DFT results

* Cu2CdSiS4 [Pmn21], Rh substituting for Cu, 1 in 8: hybrid DFT (HSE06) (remark: doubtful: it includes the strain energy of another functional's geometry) substitution energy E_sub 1.24 eV